Calculated properties

Formula; Symmetry; Functional; Result
monoclinic NiSn6Bi; C2/m, monoclinic; r2SCAN; "minimum nickel–tin bond distance d_min 2.52 angstrom; first-neighbor distance r(Sn–Sn) 2.94 angstrom; minimum tin–bismuth bond distance d_min 3.05 angstrom"
elpasolite Cs2KGdCl6; -; r2SCAN+rVV10; enthalpy of formation -2.52 eV per atom
monoclinic Fe3Ni6Cu; P21/m, monoclinic; r2SCAN; V/N 11.1 Å^3/atom
Cs2PoBr4Cl2; I4/mmm; r2SCAN+rVV10 shifted to the HSE06 gap; "ordinary-ray index of refraction at a wavelength of 589 nm 2.22; refractive index nc at 589 nm 2.04"